Simulation summary

When gaseous Co(MeCp)⁺ (quartet, cation of: (methylcyclopentadienyl)cobalt) is calculated with B2GP-PLYP-D3(BJ)//ωB97X-D3(BJ) (remark: the doublet is spin-contaminated, so the true gap may differ much), the electronic energy of the doublet relative to the quartet is 0.19 eV.

We ran r2SCAN on an O vacancy in amorphous In-Zn oxide (In:Zn = 2:1) (168-atom sample no. 5) (remark: a learned potential made the glass; not checked against measurements; the RPA puts such levels lower in energy; corrected for the glass's own relaxation) and found that its depth of the thermodynamic transition level ε(+2/0) below the CBM, using the most stable site for each charge is -0.71 eV.

We ran r²SCAN ΔSCF on r²SCAN+rVV10 geometries on a C atom (in C8H25HfN4; bonded to 3 H and N; one of 8 alike) of reacted Hf(NMe2)4 (turned into C8H25HfN4 (with H from the slab, on O)) on 4H-SiC(0001) surface with one OH bonded to each topmost Si atom (adsorbed at an areal density of 1.02/nm²) (remark: its lab check passed, but had no case like this; an idealized termination; other products may be lower) and found that its C 1s core ionization energy (relative to the vacuum level of the surface with no adsorbate, calibrated using one experimental peak) is 290.49 eV, its C 1s core-level shift with respect to the substrate line is 2.84 eV, its C 1s CLS in the initial-state approximation, relative to the substrate peak is 1.11 eV and its C 1s core-level shift from the substrate line (final-state part only) is 1.73 eV.

When an isolated slab with 5 metal-atom layers built from bulk ferroelectric Pca21 HfO₂ in the (111) orientation (c as the polar axis, uptake of 3 H₂O per surface plus transfer of 1 H⁺ from the positive to the negative surface, cell area 45 Å²) is calculated with r²SCAN+rVV10 (remark: not checked against measurements; sensitive to the arrangement of H; the k-mesh can miss a band edge), the IE (positive polar face) is 6.93 eV, the ionization energy of the negative polar surface is 5.96 eV, the E_vac − E_CBM at the positive polar face is 2.06 eV, the electron affinity of the negative polar surface is 1.09 eV and the calculated band gap (counting any surface states) is 4.9 eV.

When an ordered monolayer of the phosphonic acid C4H11O3P (R-PO(OH)2 → RPO3H* + H*, R = butyl, H* on a surface anion) on bare anatase TiO2(101) (3.45 molecules per nm², 2 per cell) is calculated with rev-vdW-DF2 (remark: this kind of calculation missed its lab check; such changes were mostly too negative), the work function change upon coating (vacuum level shift, no band bending) is -1.43 eV.

We ran r²SCAN+rVV10//rev-vdW-DF2 on SiCl₂CH₂CHCH₂/δ-Ni₂Si(100) (Ni-terminated, axes b < a < c) (remark: the same calculation in rev-vdW-DF2 missed its lab check) and found that its ΔEf [CH₄(g)/SiH₄(g)/HCl(g)/H₂(g) reference] is -1.26 eV.

We ran ωB97M-V//r²SCAN+rVV10 with a CCSD(T) cluster correction on the reaction N-H* + SiH(NMe2)3 → N-Si(NMe2)3* + H2 (first ligand exchange) on β-Si₃N₄(0001) surface with 6.0 NH₂/nm² and 6.0 NH/nm² (periodic surface cell, 1.50 nm²) (remark: r2SCAN+rVV10 missed its lab check on barriers; includes a rearrangement after desorption) and found that its overall kinetic barrier for reaction and desorption (largest cumulative climb between any state and a later one) is 2.18 eV.

When the reaction Ru(C6H6)(chd) → Ru(chd)* + C6H6* (Ru(C6H6)(chd) = (benzene)(1,3-cyclohexadiene)ruthenium) on bare Co(0001) surface (surface cell area 0.84 nm², p = 10 Pa) is calculated with transition-state theory on optB88-vdW//r²SCAN+rVV10 (remark: r2SCAN+rVV10 missed its lab check on sticking probabilities; a higher saddle may lie on the way; crowded by its periodic images; the adsorbed molecule has a nearly broken bond; the saddle may be that of another motion), the Arrhenius activation energy Ea with the adsorbed state as initial state, T = 250 °C is 0.50 eV, the log10[k(250 °C)/s⁻¹] for the adsorbed precursor state reacting is 7.8 and the log₁₀ of the forward reaction rate per surface site (s⁻¹) at 250 °C, back reaction ignored is 4.2.

We ran RPBE + dilute-defect thermodynamics on Al_Au in monoclinic AuAl intermetallic (#11) (2e Au sublattice, 1st-neighbour Al at 2.59 Å, β = 92°) (remark: not checked against measurements) and found that its effective defect formation energy in the stoichiometric compound at low temperature is 0.71 eV.

We ran HSE06-D3(BJ)//r²SCAN+rVV10 on the reaction SnCl2(g) + H* → SnHCl2* (insertion in a surface bond) at a surface Si atom on H-covered Si(001)-2×1 (2.36 nm² cell) (remark: not checked against measurements) and found that its ΔE‡ relative to the adsorbed reactants is 1.51 eV, its ETS relative to the separated reactants is 0.72 eV, its reverse barrier is 1.40 eV and its largest energy rise from any state to any later state along the reaction coordinate is 1.51 eV.

When Nb_Mo point defect in suspended monolayer MoSi₂N₄ is calculated with dielectric-dependent range-separated hybrid r²SCAN (remark: depends on the cell's size; such values missed their lab check), the (+/0) CTL above the VBM is 0.13 eV, the (+/0) CTL below the CBM is 2.72 eV and the defect level ε(+1/0) with respect to the vacuum level is -5.89 eV.

We ran PBEsol on rescaled r²SCAN geometries on a self-supporting film (orientation (110), thickness 0.62 nm) of cubic ruthenium monosilicide (RuSi) (#221) (3 ML thick) and found that its DOS at EF is 0.505 states/(eV atom).

When a supported Cu_6 cluster on bare m-ZrO₂(1̄11) (adsorbed without reacting with the surface) is calculated with rev-vdW-DF2 (remark: the same calculation in r2SCAN+rVV10 missed its lab check), the energy of the heaped or upright form less the flat-lying form is 0.39 eV.

When a surface Si atom (bonded to 4 Ti and 3 Si, and to Zn of the adsorbate; level with the adsorbate-free surface's top heavy atom; one of 2 alike) beside intact adsorbed ZnEt2 on clean (001)-oriented C54 TiSi₂ surface (adsorbed at an areal density of 0.64/nm²) is calculated with r²SCAN+rVV10 (remark: the thin slab distorts; the surface is metastable, as it has a lower form), the minimum Si–Ti bond length is 2.50 Å, the maximum bond distance r_max(Si–Ti) is 2.83 Å, the minimum bond distance r_min(Si–Si) is 2.53 Å, the Si-Si bond length (max) is 2.60 Å and the surface–adsorbate Si–Zn bond length is 2.42 Å.

When a Ga vacancy near the interface of pseudomorphic Al0.5Ga0.5N on GaN(0001) (6.0 Å into the Al0.5Ga0.5N from interface 2, the N face, (000-1), of GaN against Al0.5Ga0.5N, at a site bonded to 4 N) is calculated with r2SCAN (remark: one site in one model; one charge is only metastable; the defect moves or rebonds away from this site; a broken-symmetry spin state; the same calculation in HSE06 missed its lab check), the thermodynamic charge-state transition energy (+2/+1) from the valence band top of GaN is -0.82 eV.

We ran PBEsol on the band of the O-H stretch of weakly hydrogen-bonded OH bonded to Hf and Si (one mode per cell) at the reacting site after the step O-HfCl3* + N2H4 → O-HfCl2(NHNH2)* + HCl (earlier: HfCl4 binds at O-H and loses Cl as HCl) on hydroxylated α-cristobalite SiO₂(101) (single silanols, 4.9 OH/nm²) (supercell cross-section 1.6 nm²) (remark: not checked against measurements; the product may have lower forms; rough, from few k-points) and found that its IR band intensity per simulation cell (sum over both field directions parallel to the surface) is 400 km/mol.

We ran HSE06 on r²SCAN+rVV10 geometries on a free-standing (100) film of 6 cation layers cut from monoclinic (P21/c) Hf0.5Zr0.5O2 (Hf and Zr in alternate planes, with 4 H2O taken up on each face per 27 Å² cell) (remark: not checked against measurements; some molecules are loosely bound and turn easily; sensitive to the arrangement of H) and found that its size of the vacuum-level shift from one face to the other is 0.08 eV and its ionization potential change ΔI compared with the bare slab (bulk valence band top to vacuum level, both faces averaged) is -0.04 eV.

We ran harmonic transition-state theory on r²SCAN+rVV10//rev-vdW-DF2 on the Al₃Ta(110) surface reaction AlH₂(N(CH₃)₃) → AlH₂ + N(CH₃)₃ (Al termination, all species adsorbed) (remark: the same calculation in rev-vdW-DF2 missed its lab check on barriers) and found that its log10 k_fwd (s⁻¹) at 200 °C is 4.9, its log10 k_fwd (s⁻¹) at 300 °C is 6.4, its log10 k_fwd (s⁻¹) at 400 °C is 7.5 and its lg(k_rev/s⁻¹) at 300 °C, site-normalised, unit coverages is 7.6.

We ran ωB97X-D3(BJ) on the gas-phase reaction NH3 + SiH(OSiH3)3 → H2 + Si(NH2)(OSiH3)3 (second reactant: a molecular model of a hydride; surface modeled: silica) and found that its entropy change from separated reactants to the transition state on the singlet potential energy surface at 298 K and 1 bar is -164.2 J/(mol K) and its zero-point energy of the singlet transition state relative to the separated reactants is -1.6 kJ/mol.

We ran ωB97M-V//ωB97X-D3(BJ) on gaseous Ni(OMe) (name: methoxonickel) and found that its Ni 3d AO contribution to the ionized MO (vertical ionization) is 63 %, its Ni 4s AO contribution to the ionized MO (vertical ionization) is 32 % and its rms radius of the hole orbital for vertical ionization is 1.2 Å.

We ran transition-state theory on rev-vdW-DF2//r²SCAN+rVV10 on the reaction O-H* + SnMe4 → O-SnMe3* + CH4 (first ligand exchange) on wurtzite-phase ZnO(0001) ALD starting surface with 5.6 bridging hydroxyls (OH) per nm² (periodic surface cell, 1.08 nm²) (remark: r2SCAN+rVV10 missed its lab check on barriers; the polar slab has an unscreened field) and found that its log10 of the rate constant in s⁻¹ from the adsorbed state at 100 °C is 2.7, its log10 of the rate constant in s⁻¹ from the adsorbed state at 200 °C is 4.7, its log10 of the rate constant in s⁻¹ from the adsorbed state at 300 °C is 6.0 and its log10 of the rate constant in s⁻¹ from the adsorbed state at 400 °C is 6.9.

When the copper–strontium neutral-atom pair in isolation (pair energy minus the sum of the isolated-atom energies, lowest state found) is calculated with scalar-relativistic ωB97M-V (remark: not checked against measurements), the energy relative to the separated atoms at R = 1.2 Å is 46.89 eV, the energy relative to the separated atoms at R = 1.3 Å is 30.36 eV, the energy relative to the separated atoms at R = 1.4 Å is 19.80 eV, the energy relative to the separated atoms at R = 1.5 Å is 13.05 eV, the energy relative to the separated atoms at R = 1.6 Å is 8.606 eV and the energy relative to the separated atoms at R = 1.8 Å is 3.689 eV.

When the reaction Al(EtCp)Cl* → AlCl* + (EtCp)* on Al-terminated RuAl(100) is calculated with RPBE//rev-vdW-DF2 (remark: this method puts whole depositions too far uphill), the ΔE_rxn (species adsorbed separately) is 0.11 eV.

When N_O in amorphous In-Ga-Zn-O (In:Ga:Zn = 3:1:1) (O site, d(O–Zn) = 2.00, 2.06 Å and d(O–In) = 2.12, 2.21 Å in the defect-free cell, EF = E_CBM, chemical potentials from ½N₂ and ½O₂) is calculated with HSE06 (remark: a learned potential made the glass; not checked against measurements, and a related check on crystals missed; one site in one model), the E_f (q = +1) is 5.26 eV and the E_f (q = -1) is 4.14 eV.